{"formula": "anatase TiO2", "case": "Cr interstitial defect", "xc": "DD-RSH-CAM", "remark": "a lower state may be missing; this method missed its lab check on levels", "zero-phonon line (ZPL) for electron capture at q = +4 [eV]": 2.42, "relaxation energy E_rel (electron capture, initial charge +4) [eV]": 1.49, "mean phonon energy E_ph for capture of an electron by the +4 charge state [meV]": 84, "Huang–Rhys factor S (lower bound, electron capture, q = +4)": 17.8, "classical nonradiative multiphonon (NMP) barrier for electron capture in charge state +4 [eV]": 0.15, "photoluminescence peak energy for radiative recombination of a conduction-band electron with the defect in charge state +4 [eV]": 0.94}